First-principles data

| Compound | Space group | Case | Theory | Remark | Result |
|---|---|---|---|---|---|
| Pt | Fm-3m | kink in a densely packed, square-faceted step of type A on the (111) facet, unreconstructed, from the vicinal (15 13 23) surface with kinks 12.5 Å apart and terraces 9.1 Å wide, for the Pt atom with 11 neighbours within 3.32 Å | GGA-PBEsol | - | outward relaxation perpendicular to the vicinal surface relative to the bulk-terminated position 0.12 Å; mean bond strain with respect to the bulk crystal 0.4 %; centre of the occupied d band (εd − EF) -3.08 eV |
| fluorite-type CoSi2 | Fm-3m | P on Si's site next to a vacancy of Si, in the lowest form on its migration path | r²SCAN | not checked against measurements | lowest principal value of the force dipole tensor (positive when it dilates the crystal) -8.5 eV; P2, elastic dipole tensor eigenvalue with P1 ≤ P2 ≤ P3 (positive for expansion) -7.8 eV; P1 (elastic dipole principal values ordered P1 ≥ P2 ≥ P3, positive for dilatation of the crystal) -6.9 eV |
| H-terminated Si0.5Ge0.5(100)-(2×1) (one H per dimer atom) | - | reaction Si-H* + SiH3Me → Si-SiH2Me* + H2 (SiH3Me = methylsilane), 1.22 nm² cell | HSE06-D3(BJ)//r²SCAN+rVV10 | r2SCAN+rVV10 missed its lab check on barriers; one random arrangement of the alloy; other bonds change too | energy barrier with respect to the adsorbed state 2.16 eV; TS energy relative to separated reactants 1.79 eV |
| Cu | Fm-3m | unsupported (111) film with a thickness of 1.86 nm, made, 9 atomic layers, with 9 H atoms/nm² adsorbed in an ordered layer on the top face, 300 K, current along [1-21] | PBEsol on rescaled r²SCAN geometries | not checked against measurements | ballistic conductance per unit width for a Fermi level shift of -0.2 eV 22.2 G₀/nm; ballistic conductance per unit width for a Fermi level shift of -0.1 eV 21.9 G₀/nm; ballistic conductance per unit width for a Fermi level shift of +0.1 eV 21.1 G₀/nm; ballistic conductance per unit width for a Fermi level shift of +0.2 eV 20.8 G₀/nm |
| a-InGaZnO4 with OH coverage of 6.9 nm⁻² | - | surface O atom (bonded to H and In, and to Al of the adsorbate; 0.3 Å above the adsorbate-free surface's top heavy atom) beside the adsorbed product of the step O-AlMe2* + H2O → O-AlMe(OH)* + CH4 (earlier: AlMe3 monomer binds at O-H and loses Me as CH4), coverage 0.86 per nm² | r²SCAN+rVV10 | one small patch, and a learned potential made the glass; the surface is metastable, as it has a lower form; the product may have lower forms | r(O-H) 0.96 Å; r(O-In) 2.18 Å; r(O_surf–Al_ads) 1.83 Å |
| Ni | Fm-3m | Ag solute atom at the (111) surface, unreconstructed, with the A step (close-packed, with a square microfacet), on the vicinal (557) surface with terraces 12.0 Å wide, one Ag per 7.3 Å of step, with Ag as an adatom on the terrace, in an fcc hollow | RPBE on rescaled PBEsol geometries | - | local magnetic moment on Ag 0.0 μ_B |
| second transition state in the aqueous cleavage of the Si-O bond of Si(OH)3-OHf(OH)3 (a cluster model of a silicate of Hf) by HF with H3O⁺ | - | 3 further explicit waters, etchant at 1 mol/L, its parts already together, associative path; at this point: 2 H transfers | B3LYP-D4/C-PCM | - | d(Si–O) for the bond to the leaving group 1.758 Å; magnitude of the imaginary wavenumber 579 cm-1 |
| fluorinated wz-ZnO(10-10), 11.9 F nm⁻² | - | reaction Zn* + F* + H2O(g) → Zn(OH)* + HF(g) at a top Zn atom (originally bonded to 4 F and 1 O), 1.34 nm² cell | r²SCAN+rVV10 | not checked against measurements; the surface is metastable, as it has a lower form | ΔE_uptake of the ligand 0.01 eV |
| neutral Kr atom interacting with a neutral Bi atom in vacuum | - | lowest electronic state found, spin-unrestricted | scalar-relativistic ωB97M-V | unlike r2SCAN's | excess of α over β electrons at an interatomic distance of 0.6 Å 3; excess of α over β electrons at an interatomic distance of 2.6 Å 1 |
| amorphous SiO2 with 4.1×10¹⁴ OH/cm² | - | reaction O-H* + RuCpEt(CO)2 → O-RuEt(CO)2* + CpH (RuCpEt(CO)2 = dicarbonyl(cyclopentadienyl)(ethyl)ruthenium), 1.45 nm² cell, gas at 10 Pa | transition-state theory on rev-vdW-DF2//r²SCAN+rVV10 | this method missed its lab check on sticking probabilities; one patch of a glass that a learned potential made; the adsorbed and transition states count from slightly different forms of the surface; the reference surface relaxed to a lower form; the slab has a lower form; with estimated vibrations | log10 k_fwd (k_fwd in s⁻¹, adsorbed reactant) at 250 °C 1.4 |
| neutral Nb atom interacting with a neutral Mo atom in vacuum | - | lowest electronic state found | scalar-relativistic r²SCAN | - | HOMO energy at 0.3 Å -2.84 eV; HOMO energy at 0.35 Å -3.07 eV; HOMO energy at 0.4 Å -2.19 eV; HOMO energy at 0.45 Å -2.56 eV; HOMO energy at 0.5 Å -2.87 eV; HOMO energy at 0.6 Å -2.43 eV |
| regular zinc–oxygen bond near the interface of amorphous SiO2 deposited on amorphous InGaZnO4 (model 2) | - | 0.1 Å into the amorphous SiO2 from interface 1, total charge 0, reaction: Zn-O + H2 → Zn-H + H-O | HSE06 + transition-state theory with a kT/h prefactor | one path at one site in one model; may include a change elsewhere in the stack; not checked against measurements | log10 of the ZPE-corrected forward rate constant in s⁻¹ at 125 °C -5.7; log10 of the ZPE-corrected forward rate constant in s⁻¹ at 400 °C 2.1; base-10 logarithm of the reverse rate constant (s⁻¹) including zero-point energy at 125 °C -2.7; base-10 logarithm of the reverse rate constant (s⁻¹) including zero-point energy at 400 °C 3.9 |
| gas-phase reaction SiCl(CH3)3 + SiH3OH → Si(CH3)3(OSiH3) + HCl | - | second reactant: a molecular model of a lone silanol, in its smallest model; surface modeled: silica | transition-state theory with Eckart tunneling on ωB97M-V//ωB97X-D3(BJ) | not checked against measurements | log10(k∞/k_coll) at 100 °C -20.2; log10(k∞/k_coll) at 200 °C -17.2; log10(k∞/k_coll) at 300 °C -15.2; log10(k∞/k_coll) at 400 °C -13.7 |
| GaAs | - | V_{Ga} center, charge 0, spin 3/2, about C3v symmetry, nucleus: As with 3 Ga at 2.46 Å, with the most spin | PBEsol on HSE06 geometries | not a gapped ground state in this method; the isotropic part lacks core polarization; in a test radical the isotropic part was over 25% off the all-electron value | A_iso(⁷⁵As) 96.6 MHz; ⁷⁵As anisotropic hyperfine constant b (A∥ = a + 2b) 47.0 MHz |
| gas-phase DI channel e⁻ + GaHI → 2e⁻ + GaI⁺ + H | - | - | ωB97M-V//ωB97X-D3(BJ) | not checked against measurements | thermochemical threshold at 0 K 10.10 eV |
| a-Si3N4 surface bearing 4.3 NH2 groups and 4.3 NH groups per nm² | - | reaction N-[C3H7Cl2Si]* + HfCl4 → N-HfCl3* + [C3H7Cl2Si]Cl at a full inhibitor layer of trichloro(propyl)silane (bound by Si(nPr)Cl3 + H* → SiC3H7Cl2* + HCl; 2.6 per nm²), 1.16 nm² cell, gas at 10 Pa | transition-state theory on optB88-vdW//r²SCAN+rVV10 | not checked against measurements; a higher saddle may lie on the way; its edge-sharing tetrahedra may be unusually reactive; one patch of a glass that a learned potential made; the slab has a lower form; with estimated vibrations | log10 k_fwd (k_fwd in s⁻¹, adsorbed reactant) at 250 °C -17.5 |
| (3 NH2 + 1 NH3) per 4 top Al atoms on AlN(0001) | - | reaction N-H* + Ru(PhEt)(Et-chd) → N-Ru(PhEt)(Et-chd·H)* (Ru(PhEt)(Et-chd) = (1-ethyl-1,4-cyclohexadiene)(ethylbenzene)ruthenium), 1.00 nm² cell | r²SCAN+rVV10 | this method missed its lab check on barriers; a lower path may exist; crowded by its periodic images; the polar slab has an unscreened field | energy barrier with respect to the adsorbed state 2.74 eV |
| gas-phase dissociative ionization e⁻ + InH3(py) → InH2(py) + H⁺ + 2 e⁻ | - | py: pyridine | B2GP-PLYP-D3(BJ)//ωB97X-D3(BJ) | not checked against measurements | thermochemical threshold at 0 K 16.65 eV |
| aqueous-phase germanium–silicon bond oxidation of GeH2(SiH3)-SiH3 (a model cluster for SiGe) with H2O2 as the oxidant and F⁻ present | - | 3 further explicit waters, etchant at 1 mol/L, its parts already together, multistep oxidation | r²SCAN-D4/SMD//B3LYP-D4 | this method missed its lab check; the change with temperature is unreliable; ωB97M-V's barriers for Ge and SiGe are far above those from measured etch rates | per-bond log10 TST rate (rate in s⁻¹) for 1 M preassociated etchant at T = 80 °C 1.4 |
| gas-phase reaction of Rh(CH2CHCH2)(CO)2 with H2 giving the oxidative-addition product RhH2(CH2CHCH2)(CO)2 | - | - | transition-state theory with Eckart tunneling on PBE0-D3(BJ)//ωB97X-D3(BJ) | the same calculation in ωB97M-V missed its lab check on rates; may be far slower at low pressure | log₁₀[k∞(100 °C)/(cm³ molec⁻¹ s⁻¹)] -18.5; log₁₀[k∞(200 °C)/(cm³ molec⁻¹ s⁻¹)] -17.1; log₁₀[k∞(300 °C)/(cm³ molec⁻¹ s⁻¹)] -16.2; log₁₀[k∞(400 °C)/(cm³ molec⁻¹ s⁻¹)] -15.6 |
| the reaction CH3N(CH2)CH2* → CH3N(CH)CH2* + H* on Al/Ir-terminated IrAl(110) | - | - | harmonic transition-state theory on RPBE//rev-vdW-DF2 | - | log10 of the forward rate constant in s⁻¹ at 200 °C 2.3; log10 of the forward rate constant in s⁻¹ at 300 °C 4.1; log10 of the forward rate constant in s⁻¹ at 400 °C 5.5; log10 of the reverse rate coefficient in s⁻¹ per surface site at 300 °C, for unit coverages of the reacting species -2.2 |
| amorphous HfO2 with 6.7×10¹⁴ OH/cm² | - | reaction [C5H13O2Si]* + Ru(tmm)(CO)3 → [C5H13O2Si]Ru(tmm)(CO)2* + CO (Ru(tmm)(CO)3 = tricarbonyl(trimethylenemethane)ruthenium) at a full inhibitor layer of trimethoxy(propyl)silane (bound by Si(nPr)(OMe)3 + H* → SiC5H13O2* + CH4O; 2.5 per nm²), 1.19 nm² cell | r²SCAN+rVV10 | not checked against measurements; one patch of a glass that a learned potential made | TS energy relative to separated reactants 1.32 eV; energy barrier with respect to the adsorbed state 1.86 eV; final-state energy with products adsorbed, relative to reactants at infinite separation 1.18 eV; reaction energy from the separated reactants to the separated products 1.20 eV |
| the gas-phase reaction Zr(MeCp)2Me(OMe) + HF → Zr(MeCp)2F(OMe) + CH4 | - | - | transition-state theory on r²SCAN-D4//PBE0-D3(BJ) | not checked against measurements; the reactants first form a complex; the barrier from the reactants' complex may be much higher | base-10 logarithm of the per-molecule reaction rate in s⁻¹ at 200 °C and p(co-reactant) = 100 Pa 3.7; base-10 logarithm of the per-molecule reaction rate in s⁻¹ at 300 °C and p(co-reactant) = 100 Pa 3.5; base-10 logarithm of the per-molecule reaction rate in s⁻¹ at 400 °C and p(co-reactant) = 100 Pa 3.3 |
| neutral Mo atom interacting with a neutral Ir atom in vacuum | - | lowest electronic state found | scalar-relativistic r²SCAN | - | excitation energy from the lowest to the next electron configuration found at 1.4 Å 0.89 eV; excitation energy from the lowest to the next electron configuration found at 1.5 Å 0.94 eV; excitation energy from the lowest to the next electron configuration found at 1.6 Å 0.98 eV; excitation energy from the lowest to the next electron configuration found at 2 Å 0.62 eV |
| Cu2O | Pn-3m | Pd_{Cu} center | HSE | - | ZPL position for hole capture by a center of charge -1 1.26 eV; structural relaxation energy after a defect of charge -1 captures a hole 0.07 eV; emission maximum assuming radiative hole capture by a center of charge -1 1.19 eV; full width at half maximum of the emission band at 300 K for hole capture at charge -1 0.14 eV |
| neutral Mg atom interacting with a neutral Cl atom in vacuum | - | lowest electronic state found, relative to the separate atoms | scalar-relativistic CCSD(T) | not checked against measurements | E_int at R = 0.125 Å 10371.5 eV; E_int at R = 0.15 Å 7617.1 eV; E_int at R = 0.2 Å 4443.4 eV; E_int at R = 0.25 Å 2791.4 eV; E_int at R = 0.3 Å 1872.9 eV; E_int at R = 0.35 Å 1332.0 eV |
| pristine Ir(111) | - | Si atom (in ClSi; bonded to Cl, and to 3 Ir of the surface) of reacted SiCl2 (split into ClSi (on Ir) and Cl (on Ir)), coverage 0.98 per nm² | r²SCAN ΔSCF on r²SCAN+rVV10 geometries | not checked against measurements; other products may be lower | Si 2p3/2 binding energy shift relative to Si bonded to 2 Cl in gas-phase SiCl2, with the work function of the adsorbate-free surface added -3.86 eV; initial-state (IS) shift of the Si 2p3/2 core-electron binding energy from that of Si attached to 2 Cl in gaseous SiCl2, corrected by adding the adsorbate-free surface's work function -0.06 eV; relaxation contribution to the Si 2p3/2 chemical shift relative to Si bonded to 2 Cl in the free SiCl2 molecule, after addition of the adsorbate-free substrate's work function -3.80 eV |
| gaseous ZrHCl3⁺ | - | doublet, rearranged, cation of: trichlorohydridozirconium | ωB97X-D3(BJ) | - | net atomic charge of zirconium in the Hirshfeld scheme 0.79 e; net atomic charge of hydrogen in the Hirshfeld scheme 0.21 e; Hirshfeld q_min(Cl) -0.08 e; highest Hirshfeld charge on any Cl atom 0.17 e; Hirshfeld spin on Zr 0.93; Hirshfeld spin on H 0.01 |
| neutral Rb atom interacting with a neutral Sr atom in vacuum | - | lowest electronic state found, the interaction energy over the bare nuclei's repulsion | scalar-relativistic r²SCAN | not checked against measurements | screening function of the repulsive pair potential at 0.7 Å 0.0244; screening function of the repulsive pair potential at 0.8 Å 0.0177; screening function of the repulsive pair potential at 0.9 Å 0.0132; screening function of the repulsive pair potential at 1 Å 0.0100; screening function of the repulsive pair potential at 1.1 Å 0.00768; screening function of the repulsive pair potential at 1.2 Å 0.00591 |
| Co | Fm-3m | unsupported (111) film with a thickness of 0.2 nm, made, 1 atomic layer | r²SCAN on rescaled PBEsol geometries | this method missed its lab check on elements' work functions | workfunction ϕ 4.38 eV |
| V_O in amorphous Ga-Zn-O (Ga:Zn = 1:1 at. ratio) | - | - | DD-PBE0 | a learned potential made the glass; not checked against measurements | sample-to-sample standard deviation of the long-range migration barrier out of the deepest site, charge state +2 0.24 eV |
| (110) surface of CuAl2 (θ) with one Si atom per periodic cell adsorbed on its terminating Al plane | - | cut with its top layer 1.35 Å above the next (Al) layer, termination variant 1, 163 Å² surface cell | r²SCAN | - | mean length of the Al–Si bonds joining the added atoms to the substrate 2.60 Å |